Simulation summary

TaPtSe4 (space group P-3m1), substitutional P on the Se site (next to 3 Pt), on 1 of 16 sublattice sites
functional: DFT-LDA
electronic DOS in a window of about ±0.4 eV centered on the Fermi energy: 0.444 states/eV per atom

PdSe2 (space group Pa-3), Br substituting for Se, 1 in 16
functional: DFT (r2SCAN)
electronic DOS in a window of about ±0.4 eV centered on the Fermi energy: 0.541 states/eV per atom

Ba2ZrTaO6 (space group Fm-3m), neutral Ta monovacancy, 40-atom host supercell
functional: DFT (PBEsol)
remark: doubtful
electronic DOS in a window of about ±0.4 eV centered on the Fermi energy: 0.112 states/eV per atom

TaWN2 (space group Pmm2), As substituting for N (next to 6 Ta), 1 in 12
functional: DFT (PBEsol)
electronic DOS in a window of about ±0.4 eV centered on the Fermi energy: 0.370 states/eV per atom

TaMoS4 (space group Pmmn)
functional: PBE+D3(BJ)
remark: doubtful
electronic DOS in a window of about ±0.4 eV centered on the Fermi energy: 0.423 states/eV per atom

NbWSSe3 (space group Pmm2), neutral W monovacancy (next to 2 S and 4 Se), 24-atom host supercell
functional: r2SCAN+rVV10
electronic DOS in a window of about ±0.4 eV centered on the Fermi energy: 0.430 states/eV per atom

Si2CGe (space group P3m1)
functional: GFN1-xTB (tight binding)
electronic DOS in a window of about ±0.4 eV centered on the Fermi energy: 0.082 states/eV per atom

tetragonal zirconium trialuminide, neutral Al monovacancy (site 3 of 3), 40-atom host supercell
functional: DFT (PBEsol)
electronic DOS in a window of about ±0.4 eV centered on the Fermi energy: 0.303 states/eV per atom

HfWN (space group P31m), substitutional C on the N site (site 1 of 2), 16.7% C substitution
functional: DFT (PBEsol)
electronic DOS in a window of about ±0.4 eV centered on the Fermi energy: 0.298 states/eV per atom

AlB2-type MnB2 (space group P6/mmm), neutral B vacancy, 24-atom cell
functional: revTPSS
electronic DOS in a window of about ±0.4 eV centered on the Fermi energy: 0.310 states/eV per atom
total spin moment ms of the cell: 0.000 μ_B
largest single-site spin moment (m_max): 2.283 μ_B

TaMoSSe3 (space group P3m1), neutral interstitial H, 24-atom host supercell
functional: LAK
electronic DOS in a window of about ±0.4 eV centered on the Fermi energy: 0.236 states/eV per atom

TaWSSe3 (space group P3m1), neutral Ta monovacancy, 24-atom host supercell
functional: PBE+D3(BJ)
electronic DOS in a window of about ±0.4 eV centered on the Fermi energy: 0.242 states/eV per atom

Ti3WCN (space group Imm2), neutral H interstitial, 30-atom cell
functional: r2SCAN+SOC
electronic DOS in a window of about ±0.4 eV centered on the Fermi energy: 0.477 states/eV per atom

TaNbAl6 (space group C2/m), substitutional Sn on the Al site (next to 8 Al, 3 Nb and 1 Ta), on 1 of 18 sublattice sites
functional: DFT (r2SCAN)
electronic DOS in a window of about ±0.4 eV centered on the Fermi energy: 0.168 states/eV per atom

MoP (space group P3m1), under -0.8% of biaxial strain in the (0001) plane
functional: DFT (PBE)
electronic DOS in a window of about ±0.4 eV centered on the Fermi energy: 0.393 states/eV per atom

SnPtSSe3 (space group P3m1), neutral Sn monovacancy, 24-atom host supercell
functional: PBE+D3(BJ)
electronic DOS in a window of about ±0.4 eV centered on the Fermi energy: 0.472 states/eV per atom